Task: estimate the PBEsol + Kubo-Greenwood result for amorphous Ni54Al36N10 (melt-quenched, begun with parallel moments, atoms at rest) (remark: this method missed its lab check on glasses; a learned potential made the glass).
Answer: residual resistivity for spin along the initial magnetization, that channel alone 290 μΩ·cm and spin-resolved residual resistivity, spin antiparallel to the initial moments 290 μΩ·cm

Task: estimate the LDA + Kubo-Greenwood on PBEsol geometries result for randomly located silicon vacancy defects (V_Si) in hexagonal VSi$_2$ [P6$_2$22] (defect concentration 5% on the Si sublattice, 3.2 per 100 sites overall, FM starting configuration, frozen lattice, orientationally averaged) (remark: the host has few or slow carriers, so it may be off severalfold).
Answer: spin-resolved residual resistivity for spin aligned with the starting magnetization 250 μΩ·cm and spin-down residual resistivity (spin antiparallel to the initial moments) 250 μΩ·cm